a-InGaZnO4, O atom (bonded to 3 In; to 2 In and 1 Zn without the defect; 2.03 Å from the defect) at an O vacancy (charge +2; the missing O was bonded to 3 In; nearest metals In at 2.1 Å, In at 2.2 Å, In at 2.2 Å, Zn at 3.0 Å and In at 3.2 Å)
functional: DFT (r2SCAN)
remark: such values missed their lab check; a learned potential made the glass
nuclear quadrupole coupling constant C_Q of ¹⁷O: 5.97 MHz
electric field gradient asymmetry parameter: 0.26

amorphous mixed oxide of indium, gallium and zinc in the atomic proportions 5:1:6, O atom (bonded to 4 In and 1 Zn at 1.97 to 2.55 Å), defect-free, quenched sample 1
functional: LAK on r2SCAN geometries
remark: such values missed their lab check; a learned potential made the glass
nuclear quadrupole coupling constant C_Q of ¹⁷O: -1.64 MHz

a-Ga2O3, O atom (bonded to 3 Ga; 2.68 Å from the defect) at an O vacancy holding two H (charge 0; as two H on metals; the missing O was bonded to 3 Ga; nearest metals Ga at 1.7 Å, Ga at 1.9 Å, Ga at 2.1 Å, Ga at 2.9 Å and Ga at 3.2 Å)
functional: DFT (r2SCAN)
remark: such values missed their lab check; a learned potential made the glass
nuclear quadrupole coupling constant C_Q of ¹⁷O: 5.70 MHz
electric field gradient asymmetry parameter: 0.61

amorphous mixed oxide of indium, gallium and zinc in the atomic proportions 4:2:3, O atom (bonded to 2 In and 2 Zn; 3.32 Å from the defect) at an O vacancy holding one H (charge -1; as H on metal; the missing O was bonded to 1 In, 1 Ga and 1 Zn; nearest metals Ga at 1.4 Å, In at 1.8 Å, Zn at 2.2 Å, In at 3.2 Å and Zn at 3.3 Å)
functional: LAK on r2SCAN geometries
remark: such values missed their lab check; a learned potential made the glass; it may ionize in a larger cell; metals trap two of the electrons, and in HSE06 such forms are almost never as stable as charge +1
nuclear quadrupole coupling constant C_Q of ¹⁷O: 2.06 MHz

amorphous mixed oxide of indium, gallium and zinc in the atomic proportions 10:1:1, O atom (bonded to 4 In at 2.18 to 2.36 Å), defect-free, quenched sample 2
functional: r2SCAN with semicore states
remark: such values missed their lab check; a learned potential made the glass
nuclear quadrupole coupling constant C_Q of ¹⁷O: -2.40 MHz

amorphous In-Ga-Zn oxide (In:Ga:Zn = 1:1:2), O atom (bonded to 1 In and 3 Zn; 3.59 Å from the defect) at an O vacancy holding one H (charge +1; as H on metal; the missing O was bonded to 1 In, 1 Ga and 2 Zn; nearest metals Zn at 1.9 Å, Ga at 1.9 Å, In at 2.2 Å, Zn at 2.4 Å and In at 3.4 Å)
functional: DFT (r2SCAN)
remark: such values missed their lab check; a learned potential made the glass
nuclear quadrupole coupling constant C_Q of ¹⁷O: 1.72 MHz
electric field gradient asymmetry parameter: 0.48

a-InGaO (In:Ga = 1:1), O atom (bonded to 2 In and 1 Ga at 1.88 to 2.32 Å), defect-free, quenched sample 1
functional: HSE06 on r2SCAN geometries
remark: such values missed their lab check; a learned potential made the glass
nuclear quadrupole coupling constant C_Q of ¹⁷O: 4.87 MHz

amorphous mixed oxide of indium, gallium and zinc in the atomic proportions 1:1:4, O atom (bonded to 3 In and 1 Zn; 3.46 Å from the defect) at interstitial H (charge -1; as H on metal; nearest metals Zn at 1.6 Å, Zn at 1.8 Å, In at 2.9 Å, Zn at 3.0 Å and In at 3.3 Å)
functional: DFT (r2SCAN)
remark: such values missed their lab check; a learned potential made the glass; usually not the lowest form at this charge
nuclear quadrupole coupling constant C_Q of ¹⁷O: -2.45 MHz
electric field gradient asymmetry parameter: 0.89

a-InZnO (In:Zn = 1:1), O atom (bonded to 2 In and 2 Zn; 2.79 Å from the defect) at interstitial H (charge -1; as H on metal; nearest metals Zn at 1.6 Å, Zn at 1.8 Å, In at 2.6 Å, In at 2.8 Å and Zn at 3.2 Å)
functional: DFT (r2SCAN)
remark: such values missed their lab check; a learned potential made the glass; usually not the lowest form at this charge; includes a lasting rearrangement of the glass
nuclear quadrupole coupling constant C_Q of ¹⁷O: 2.77 MHz
electric field gradient asymmetry parameter: 0.39

amorphous In2O3, O atom (bonded to 4 In; 2.71 Å from the defect) at an O vacancy (charge 0; the missing O was bonded to 4 In; nearest metals In at 1.6 Å, In at 1.8 Å, In at 2.4 Å, In at 2.5 Å and In at 3.7 Å)
functional: DFT (r2SCAN)
remark: such values missed their lab check; a learned potential made the glass
nuclear quadrupole coupling constant C_Q of ¹⁷O: 2.98 MHz
electric field gradient asymmetry parameter: 0.53

amorphous mixed oxide of indium, gallium and zinc in the atomic proportions 2:1:2, O atom (bonded to 1 In, 1 Ga and 2 Zn; to 1 In, 1 Ga and 3 Zn without the defect; 3.38 Å from the defect) at an O vacancy (charge 0; the missing O was bonded to 1 In and 2 Ga; nearest metals Ga at 1.6 Å, Ga at 1.6 Å, In at 2.7 Å, Ga at 3.2 Å and Zn at 3.3 Å)
functional: LAK on r2SCAN geometries
remark: such values missed their lab check; a learned potential made the glass
nuclear quadrupole coupling constant C_Q of ¹⁷O: 2.48 MHz

amorphous mixed oxide of indium, gallium and zinc in the atomic proportions 5:1:3, O atom (bonded to 3 In and 1 Zn at 1.92 to 2.23 Å), defect-free, quenched sample 2
functional: HSE06 on r2SCAN geometries
remark: such values missed their lab check; a learned potential made the glass
nuclear quadrupole coupling constant C_Q of ¹⁷O: -0.79 MHz